Sc3Ni20B6 in Fm-3m by r²SCAN => reflection dip wavelength λ_dip 440 nm, reflectance at the dip minimum 46 %